DFT results

tetragonal intermetallic RhCu4Zn5 [P4/mmm], (101) slab, slab thickness = 8.7 Å / r2SCAN / density of electronic states g(E) within roughly 0.2 eV on either side of the Fermi level: 0.352 states/eV per atom
UTcC2 [Pnma], (001) surface, 5.5 Å film / r2SCAN / density of electronic states g(E) within roughly 0.2 eV on either side of the Fermi level: 1.132 states/eV per atom
rhombohedral Hf5TiN6 (hafnium titanium nitride) [R32], substitutional sodium on the hafnium site (site 1 of 2), 1 of 20 replaced / PBEsol / density of electronic states g(E) within roughly 0.4 eV on either side of the Fermi level: 0.265 states/eV per atom
trigonal MgYNi2Si2 (magnesium yttrium nickel silicide) [P-3m1] / HSE06 / theoretical band gap: 0.0 eV
Cr2AgS4 [I41/amd], Hg substituting for Ag, 1 in 4 / PBEsol / cell length a: 7.092 Å / c-axis length: 10.01 Å / mean distance between the dopant and its 4 nearest neighbours: 2.468 Å / per-atom volume change ΔV/V_0: 1.395 %
orthorhombic Mg2Cd2SeTe3 [Amm2] / PBEsol / formation energy per atom: -0.7 eV/atom
Hf3Nb2C3N2, thin film exposing the (110) face, roughly 9 angstroms thick, using the ordered phase's crystallographic axes, outermost carbon atoms replaced by germanium / PBEsol / density of electronic states g(E) within roughly 0.2 eV on either side of the Fermi level: 0.398 states/eV per atom
monoclinic hafnia, substitutional yttrium on the hafnium site, dopant: Y, 25% / LDA (remark: doubtful: the moment doesn't fit the electron count, so bands are partly filled on this k-mesh) / M_tot per cell: 0.726 μB / largest local spin magnetic moment μ_spin: 0.113 μB
Sr2MgPd4Si3 [P-4m2], Ge substituting for Si (4-fold site), 1 in 12 / optB88-vdW (remark: doubtful: it includes the strain energy of another functional's geometry) / substitution energy E_sub: -0.2 eV
rhombohedral intermetallic Ti7Cr6 [R-3m], (10-11) slab, slab thickness = 12.3 Å / LDA / work function: 3.6 eV
Cd2SnGeAs4 [I-42m], (100) surface, 5.9 Å film / r2SCAN / conduction band minimum below the vacuum level: 4.7 eV
CaPt2B2C [I4/mmm] / HSE12s / density of electronic states g(E) within roughly 0.4 eV on either side of the Fermi level: 0.135 states/eV per atom
Cs3KV4N8 [P-4m2] / r2SCAN / electron band mass: 0.26 m₀
Mg3Y2LuIr2Au [Amm2] / r2SCAN / density: 8.963 g cm⁻³ / ⟨d_NN⟩: 2.816 Å / cell length a: 4.023 Å / unit-cell parameter b: 12.64 Å / c-axis length: 7.337 Å / mean interatomic distance between yttrium and its 11 nearest neighbouring atoms: 3.156 Å
Al2TeS [P4/mmm] / HSE06 / cell volume per atom: 21 Å3/atom
orthorhombic intermetallic WIr2Al8 [Immm], (001) slab, slab thickness = 5.5 Å / r2SCAN / density of electronic states g(E) within roughly 0.2 eV on either side of the Fermi level: 0.546 states/eV per atom
tetragonal intermetallic Ti2MoRh9 [P4/mmm], neutral rhodium vacancy defect (site 3 of 4), relative to the pure elements, supercell of 48 atoms / PBEsol / defect formation energy: 3.0 eV
monoclinic In5GaP4Sb2 [Cm], neutral antisite antimony on the indium sublattice (site 3 of 5), relative to the pure elements, supercell of 36 atoms / PBEsol / defect formation energy: 1.7 eV
tetragonal CuGa2PSe2 [I-4m2] / r2SCAN / bulk modulus B: 76 GPa
monoclinic LaMoO4 (lanthanum molybdenum oxide) [C2/c] / PBEsol+DMFT / maximum long-time d-shell magnetic moment in the paramagnetic phase: 0.845 μB / maximum short-time (τ = 0) d-shell moment: 1.638 μB
tetragonal intermetallic NbMo4Pt2Cu [P-4m2], neutral niobium vacancy defect, relative to the pure elements, supercell of 32 atoms / r2SCAN+SOC (remark: doubtful: it includes the strain energy of another functional's geometry) / defect formation energy: 3.3 eV
monoclinic ZrV7C4S4 [C2/m], dopants close together / PBEsol+DMFT / maximum long-time d-shell magnetic moment in the paramagnetic phase: 0.309 μB / maximum short-time (τ = 0) d-shell moment: 1.832 μB
rhombohedral BaCo3NiO8 (barium cobalt nickel oxide) [R-3m], substitutional rhodium on the nickel site, 1 of 4 replaced / r2SCAN (remark: doubtful) / theoretical HOMO-LUMO energy gap ΔE_HL: 0.000 eV
orthorhombic intermetallic CaGaAl2 [Pnma], (001) slab, slab thickness = 11.3 Å / r2SCAN / work function: 3.7 eV
Ba2IrO3 [Immm], (010) surface, 8.0 Å film / r2SCAN / work function: 2.3 eV
orthorhombic Sc7Ge2Te2 [Imm2], (010) slab, slab thickness = 20.6 Å / PBEsol / work function: 3.8 eV
monoclinic strontium tellurate [P2/c] / r2SCAN / electron band mass: 0.54 m₀
orthorhombic intermetallic RhNi5In3Sn3 [Pmm2], substitutional antimony on the tin site (next to 3 In, 4 Ni and 2 Rh), 1 of 6 replaced / PBEsol / substitution energy E_sub: 0.3 eV
stannite Cu2HgSiTe4, substitutional bismuth on the mercury site, 1 of 5 replaced / LDA (remark: doubtful) / M_tot per cell: 0.458 μB / largest local spin magnetic moment μ_spin: 0.159 μB
Ga8TeSe5S2 [P3m1], neutral S vacancy (site 2 of 2), 48-atom cell / HSE03 / theoretical largest gap near E_F: 0.470 eV / theoretical HOMO-LUMO energy gap ΔE_HL: 0.470 eV
orthorhombic Rb2CuTaSe4 (rubidium copper tantalum selenide) [Fddd], (010) slab, slab thickness = 13.8 Å / r2SCAN / surface energy: 0.2 J/m2
CoPd2PtNi8B4 [Cm] / HSE06 / total magnetic moment per atom: 0.3 Bohr magnetons per atom